DFT-PBEsol predicts that Ba2SrPbTeS3 (Pm) has a transverse speed of sound in a polycrystal of 2.073 km/s and an elastic Debye temperature of 218.0 K.